non-crystalline InGaZnO₄ formed by cooling at 270 kelvin per picosecond, Zn atom (neighbours O at 1.88, 1.90 and 1.92 Å; nearest metal Ga at 2.80 Å; 2.3 Å from the defect) at an O vacancy (charge +1; the missing O was bonded to 1 In and 3 Zn; nearest metals In at 1.6 Å, Zn at 1.9 Å, Zn at 2.3 Å, Zn at 2.4 Å and Ga at 3.6 Å) by LAK on r2SCAN geometries (remark: a learned potential made the glass; this form is never the stable one in HSE06) -> net s spin on the atom (in its PAW sphere) -0.003 electrons, net p spin on the atom (in its PAW sphere) 0.001 electrons, net d spin on the atom (in its PAW sphere) 0.009 electrons